Simulation summary

## Cs$_2$F$_6$Si in No. 225, (110) slab, 9.4 Å thick film
PBE results
electron affinity: 0.80 eV